Calculated properties

[DFT-r2SCAN] NbInPb₂O₆ (No. 38) (remark: doubtful): average electron effective mass = 0.87 m_e